Formula & Space group & Case & Functional & Remark & Result & experimental value \\
\hline
CaSnO$_{3}$ & Imma & (101) surface, terminated by O over Sn$_{2}$O$_{2}$, from the bulk band edges & r2SCAN & - & CBM depth below vacuum 3.19 eV & - \\
bridgmanite (MgSiO$_{3}$) & Pnma & P on the Si site, under the most favorable growth conditions for the defect & r2SCAN with HSE06 band edges & - & defect formation energy of the +1 charge state for E$_{F}$ at the valence band edge -1.80 eV; defect formation energy of the 0 charge state for E$_{F}$ at the valence band edge 4.20 eV; defect formation energy of the -1 charge state for E$_{F}$ at the valence band edge 9.47 eV & - \\
MgNiAl$_{4}$ & Pmma & single Al ↔ Mg site swap, charge: 0 & r2SCAN & - & formation energy of a close antisite pair 0.76 eV & - \\
m-HfO$_{2}$ & - & Sr on the Hf site neighboring Zr on the Hf site & HSE06 & shallow levels aren't counted & lowest stable q -2 e & - \\
Si$_{2}$N$_{2}$O & Cmc2$_{1}$ & nitrogen–silicon divacancy & PBE0 & v_N–v_Si(-3) can rearrange into a lower defect; v_N–v_Si(-3) may not be converged; v_N–v_Si can rearrange into a lower defect; v_N can rearrange into a lower defect; the host may rearrange around v_Si(-2); v_Si can rearrange into a lower defect & pairing energy for V$_\text{N}$′ + V$_\text{Si}$′′ ⇌ (V$_\text{N}$-V$_\text{Si}$)′′′ (energy released on pairing) 5.07 eV & - \\
CaCu & P2$_{1}$/m & (001) surface, terminated by Ca over Cu & r2SCAN & - & shift of the outer Ca atoms toward the vacuum, relative to the slab midplane -0.16 Å & - \\
YIrGe$_{2}$ & Immm & (001) surface, terminated by 2 Y over 2 Ge & r2SCAN & - & E$_{vac}$ − E$_{F}$ 2.40 eV & - \\
YScO$_{2}$Se & P2$_{1}$/m & Zr on the Y site, under the most favorable growth conditions for the defect & r2SCAN with HSE06 band edges & further charges may be stable & formation energy with the Fermi level at midgap -0.24 eV & - \\
Li(O$_{2}$)$_{4}$ & R-3m & (01-12) surface, terminated by 2 O over 2 O and Li & r2SCAN+rVV10 & - & E$_{vac}$ − E$_{F}$ 4.74 eV & - \\
HfS$_{2}$ & P6$_{3}$/mmc & Al on the Hf site & r2SCAN+rVV10 with HSE06 band edges & - & no-phonon line energy for electron trapping by the defect in charge state 0 1.47 eV; relaxation energy E$_{rel}$ (electron capture, initial charge 0) 0.74 eV; mean energy of the phonons coupled to electron capture by a center of charge 0 28 meV; Huang–Rhys factor (lower bound) for electron capture in the 0 charge state 26.5; classical barrier for nonradiative electron capture in the 0 charge state 0.18 eV; E$_{em}$ (radiative e⁻ capture, initial charge 0) 0.74 eV & - \\
SbAs$_{3}$Se$_{6}$ & P2$_{1}$/m & single As ↔ Sb site swap, charge: 0 & r2SCAN+rVV10 & - & formation energy of a close antisite pair 0.03 eV & - \\
hcp Er & - & single iridium impurity atom & r2SCAN & it replaces Er & solution energy E$_{sol}$ (elemental solute reference) -0.20 eV; solution energy at the solubility limit 2.48 eV; ΔV on adding the solute -21.2 Å³ per solute atom & - \\
GdLuO$_{3}$ & Pnma & (100) surface, terminated by 2 O over GdO & r2SCAN & - & shift of the outer O atoms toward the vacuum, relative to the slab midplane -0.36 Å & - \\
β-MoO$_{3}$ & P2$_{1}$/c & (102) surface, terminated by O over MoO, from the bulk band edges & r2SCAN & - & valence band maximum below the vacuum level 8.50 eV & MoO3 (Pnma): ionisation energy = 9.5 eV \\
Sm(SeO$_{3}$)Cl & Pnma & self-trapped hole (STH) & r2SCAN & - & polaron self-trapping energy 0.77 eV; height of the level above the top of the valence band 1.90 eV; energy cost of the lattice distortion 1.13 eV & - \\
SrZn2As2 & P-3m1 & Zn on As's site, in the growth that favours it most & r2SCAN with HSE06 band edges & - & defect formation energy of the +3 charge state for E$_{F}$ at the valence band edge 2.07 eV; defect formation energy of the +2 charge state for E$_{F}$ at the valence band edge 1.86 eV; defect formation energy of the +1 charge state for E$_{F}$ at the valence band edge 1.89 eV; defect formation energy of the 0 charge state for E$_{F}$ at the valence band edge 2.28 eV; defect formation energy of the -1 charge state for E$_{F}$ at the valence band edge 2.88 eV; defect formation energy of the -2 charge state for E$_{F}$ at the valence band edge 3.85 eV & - \\
BaNb$_{2}$O$_{6}$ & Pbam & H at an interstitial site, under the most favorable growth conditions for the defect & r2SCAN with HSE06 band edges & - & defect formation energy of the +1 charge state for E$_{F}$ at the valence band edge -2.08 eV; defect formation energy of the -1 charge state for E$_{F}$ at the valence band edge 5.38 eV & - \\
bixbyite Sc$_{2}$O$_{3}$ & - & Si on the Sc site neighboring Zr on the Sc site & r2SCAN & - & E(2+/+) - E$_{VBM}$ 3.91 eV; E(+/0) - E$_{VBM}$ 4.09 eV; E(0/-) - E$_{VBM}$ 4.52 eV; E(-/2-) - E$_{VBM}$ 4.60 eV & - \\
ZnPtSbO6 & P-31c & (0001) surface, ending in half a plane of Zn over 3 O & r2SCAN & - & isotropic part of the surface stress tensor (positive for tension) -2.3 N/m & - \\
rocksalt CaS & - & (210) surface, terminated by a half-occupied layer of CaS over CaS & r2SCAN & - & filled surface-state position with respect to the VB maximum 0.17 eV; isotropic part of the surface stress tensor (positive for tension) 0.7 N/m & - \\
Ba$_{2}$SrCu$_{3}$F$_{14}$ & C2/c & neutral F monovacancy, 8f (0.25, 0.45, 0.43), under fluorine-rich growth conditions & r2SCAN & - & E$_{form}$ 2.26 eV & - \\
MgZnSe2 & Pmc21 & Se vacancy, site 2a at 0 0.17 0.38 & r2SCAN+rVV10 with HSE06 band edges & - & unpaired electron number in the q = +2 state 0.00; unpaired electron number in the q = 0 state 0.00; unpaired electron number in the q = -1 state 1 & - \\
La2O3 & - & H migration by the interstitial mechanism, hexagonal, charge -1 & RPA+ on HSE06's orbitals & this method missed its lab check & migration barrier in the (0 0 1) plane 1.36 eV & - \\
Sr$_{3}$Al$_{2}$Bi$_{4}$ & C2/c & (100) surface, terminated by Al over Bi, from the bulk band edges & r2SCAN+rVV10 & - & CBM depth below vacuum 3.37 eV & - \\